Calculated properties

[r²SCAN] V in #229, bound vacancy–fluorine pair, exposed to HF and H2 at 1 bar each, equilibrium vacancy population, compound formation suppressed (remark: not checked against measurements; run without spin, though r2SCAN would give the crystal moments): log10 of the equilibrium concentration of dissolved F in atoms per host atom at 100 °C = -25.2, log10 of the equilibrium concentration of dissolved F in atoms per host atom at 400 °C = -15.7, log10 of the equilibrium concentration of dissolved F in atoms per host atom at 800 °C = -11.2
[r²SCAN] Ni2Al3 in #164, F_i, p(F2) = 1 bar, compound formation neglected (remark: not checked against measurements; beyond the dilute limit, so only a formal value): log10 of the equilibrium concentration of dissolved F in atoms per host atom at 100 °C = 30.9, log10 of the equilibrium concentration of dissolved F in atoms per host atom at 400 °C = 15.4, log10 of the equilibrium concentration of dissolved F in atoms per host atom at 800 °C = 8.3
[r²SCAN] Os in #194, F_i, p(HF) = p(H2) = 1 bar, assuming no compound formation (remark: not checked against measurements): log10 of the equilibrium concentration of dissolved F in atoms per host atom at 100 °C = -109.1, log10 of the equilibrium concentration of dissolved F in atoms per host atom at 400 °C = -62.7, log10 of the equilibrium concentration of dissolved F in atoms per host atom at 800 °C = -41.1
[r²SCAN] W2C in #162, F_i, p(HF) = p(H2) = 1 bar, assuming no compound formation (remark: not checked against measurements): log10 of the equilibrium concentration of dissolved F in atoms per host atom at 100 °C = -40.8, log10 of the equilibrium concentration of dissolved F in atoms per host atom at 400 °C = -24.7, log10 of the equilibrium concentration of dissolved F in atoms per host atom at 800 °C = -17.1
[PBEsol on rescaled r2SCAN geometries] ZrC in #225, F_i, F on the C site with the host atom pushed off it, p(HF) = p(H2) = 1 bar, assuming no compound formation (remark: not checked against measurements): log10 of the equilibrium concentration of dissolved F in atoms per host atom at 100 °C = -31.7, log10 of the equilibrium concentration of dissolved F in atoms per host atom at 400 °C = -19.1, log10 of the equilibrium concentration of dissolved F in atoms per host atom at 800 °C = -13.1
[RPBE on rescaled r2SCAN geometries] HfB2 in P6/mmm, interstitial F, under 1 bar of F2, if no compound forms (remark: not checked against measurements): log10 of the equilibrium concentration of dissolved F in atoms per host atom at 100 °C = -54.3, log10 of the equilibrium concentration of dissolved F in atoms per host atom at 400 °C = -32.3, log10 of the equilibrium concentration of dissolved F in atoms per host atom at 800 °C = -22.0
[RPBE] Co in P63/mmc, interstitial F, ferromagnetic, under 1 bar each of HF and H2, if no compound forms (remark: not checked against measurements): log10 of the equilibrium concentration of dissolved F in atoms per host atom at 100 °C = -62.6, log10 of the equilibrium concentration of dissolved F in atoms per host atom at 400 °C = -36.7, log10 of the equilibrium concentration of dissolved F in atoms per host atom at 800 °C = -24.6
[r²SCAN] Ta4N5 in #87, F_i, p(HF) = p(H2) = 1 bar, assuming no compound formation (remark: not checked against measurements): log10 of the equilibrium concentration of dissolved F in atoms per host atom at 100 °C = -42.1, log10 of the equilibrium concentration of dissolved F in atoms per host atom at 400 °C = -25.5, log10 of the equilibrium concentration of dissolved F in atoms per host atom at 800 °C = -17.7